[PBEsol on HSE06 geometries] monoclinic Ga2O3, substitutional K impurity at the Ga site (K_Ga), charge +1, spin 3/2, on the Ga site with 4 O at a mean 1.84 Å, about C1 symmetry, nucleus: O with 2 Ga at 1.86 to 1.88 Å and 1 K at 2.31 Å, 3.84 Å from the atom with the most spin (remark: a lower, rearranged state exists): ¹⁷O hyperfine coupling (A_xx + A_yy + A_zz)/3 = -12.5 MHz, axial component of the ¹⁷O hyperfine tensor, (A∥ − A_iso)/2 = -29.7 MHz, ∫(ρ↑ − ρ↓) dV over the atom's Voronoi cell = 0.575 electrons
[r2SCAN on HSE06 geometries] m-ZrO2, C-Ge pair (C_O–Ge_Zr), charge -1, spin 1/2, on the O site with 4 Zr at a mean 2.21 Å, about C1 symmetry, nucleus: O with 3 Zr at 2.04 to 2.15 Å, 2.71 Å from the atom with the most spin (remark: this charge is never the stable one; in a test radical the isotropic part was over 25% off the all-electron value): ¹⁷O hyperfine coupling (A_xx + A_yy + A_zz)/3 = -8.96 MHz, axial component of the ¹⁷O hyperfine tensor, (A∥ − A_iso)/2 = -2.94 MHz
[r2SCAN on HSE06 geometries] HfZrO4 in Pc, no. 7, F-Y pair (F_O–Y_Hf), polar orthorhombic phase, Hf and Zr in alternate (001) planes, charge -1, spin 1/2, on the O site with 1 Hf and 2 Zr at a mean 2.11 Å, about C1 symmetry, nucleus: O with 2 Zr at 2.14 to 2.17 Å and 2 Hf at 2.14 to 2.19 Å, 2.17 Å from the atom with the most spin (remark: this charge is never the stable one; in a test radical the isotropic part was over 25% off the all-electron value): ¹⁷O hyperfine coupling (A_xx + A_yy + A_zz)/3 = -8.19 MHz, axial component of the ¹⁷O hyperfine tensor, (A∥ − A_iso)/2 = -6.81 MHz
[HSE06] HfSiO4 in I41/amd, Ti on Hf's site, charge +1, spin 1/2, about C1 symmetry, nucleus: O with 1 Si at 1.67 Å and 1 Hf at 2.13 Å, with the most spin: ¹⁷O hyperfine coupling (A_xx + A_yy + A_zz)/3 = -51.3 MHz, axial component of the ¹⁷O hyperfine tensor, (A∥ − A_iso)/2 = -105 MHz, oxygen-17 quadrupole coupling constant (QCC) = -11.4 MHz, nuclear quadrupole coupling asymmetry η = 0.70, ∫(ρ↑ − ρ↓) dV over the atom's Voronoi cell = 0.667 electrons, l = 0 projected spin population in the atom's PAW sphere = 0.011 electrons
[DD-PBE0 on HSE06 geometries] sapphire (Al2O3), N-Cu pair (N_O–Cu_i), charge +3, spin 3/2, about C1 symmetry, nucleus: O with 4 Al at 1.85 to 1.98 Å, 2.58 Å from the atom with the most spin: ¹⁷O hyperfine coupling (A_xx + A_yy + A_zz)/3 = -5.36 MHz, axial component of the ¹⁷O hyperfine tensor, (A∥ − A_iso)/2 = -3.51 MHz, oxygen-17 quadrupole coupling constant (QCC) = 2.68 MHz, ∫(ρ↑ − ρ↓) dV over the atom's Voronoi cell = 0.055 electrons
[r2SCAN on HSE06 geometries] tetragonal GeO2, Al-Al pair (Al_Ge–Al_Ge), charge 0, spin 1, about Cs symmetry, nucleus: O with 2 Ge at 1.85 to 1.89 Å and 1 Al at 1.89 Å, 2.67 Å from the atom with the most spin, mean of 2 alike (remark: in a test radical the isotropic part was over 25% off the all-electron value): ¹⁷O hyperfine coupling (A_xx + A_yy + A_zz)/3 = -2.77 MHz, axial component of the ¹⁷O hyperfine tensor, (A∥ − A_iso)/2 = -3.60 MHz
[r2SCAN on HSE06 geometries] HfO2 in Pca21, Mg on Hf's site next to interstitial H, charge 0, spin 1/2, about C1 symmetry, nucleus: O with 3 Hf at 2.02 to 2.21 Å, 2.6 Å from the atom with the most spin (remark: this charge is never the stable one; the electron may be partly the host's own; in a test radical the isotropic part was over 25% off the all-electron value): ¹⁷O hyperfine coupling (A_xx + A_yy + A_zz)/3 = -16.7 MHz, axial component of the ¹⁷O hyperfine tensor, (A∥ − A_iso)/2 = -14.4 MHz
[r2SCAN on HSE06 geometries] cubic Y2O3 in Ia-3, Bi on Y's site, charge -1, spin 1/2, on the Y site with 6 O at a mean 2.28 Å, about C3 symmetry, nucleus: O with 4 Y at 2.25 to 2.31 Å, 3.96 Å from the atom with the most spin, mean of 3 alike (remark: this charge is never the stable one; in a test radical the isotropic part was over 25% off the all-electron value): ¹⁷O hyperfine coupling (A_xx + A_yy + A_zz)/3 = -10.2 MHz, axial component of the ¹⁷O hyperfine tensor, (A∥ − A_iso)/2 = -2.44 MHz
[r2SCAN on HSE06 geometries] periclase (MgO), Na-vacancy pair (Na_Mg–Va_O), charge 0, spin 1/2, about C4v symmetry, nucleus: O with 6 Mg at 2.09 to 2.13 Å, 2.09 Å from the atom with the most spin, mean of 4 alike (remark: in a test radical the isotropic part was over 25% off the all-electron value): ¹⁷O hyperfine coupling (A_xx + A_yy + A_zz)/3 = -18.7 MHz, axial component of the ¹⁷O hyperfine tensor, (A∥ − A_iso)/2 = -3.68 MHz
[PBEsol on HSE06 geometries] alpha-quartz SiO2 in P3221, Hg on Si's site, charge -1, spin 1/2, about C2 symmetry, nucleus: O with 2 Si at 1.60 to 1.63 Å, 4.66 Å from the atom with the most spin, mean of 2 alike: ¹⁷O hyperfine coupling (A_xx + A_yy + A_zz)/3 = -8.23 MHz, axial component of the ¹⁷O hyperfine tensor, (A∥ − A_iso)/2 = -2.36 MHz, oxygen-17 quadrupole coupling constant (QCC) = -4.99 MHz, ∫(ρ↑ − ρ↓) dV over the atom's Voronoi cell = 0.015 electrons